Computed values

Crystal; Symmetry; Method; Optical absorption per unit volume of a small spherical particle in water between 400 and 700 nm [μm²/μm³]; Optical absorption per unit volume of a small spherical particle in water between 700 and 1350 nm [μm²/μm³]
MnFe3; P-6m2, hexagonal; r2SCAN; 15; 6.5
Ca2YAg; P4mm, tetragonal; r2SCAN; 47; 6.4
MnRuIrSi; F-43m, cubic; r2SCAN; 10; 4.1
Y2Co3Al14; P63/mmc; r2SCAN; 11; 3.4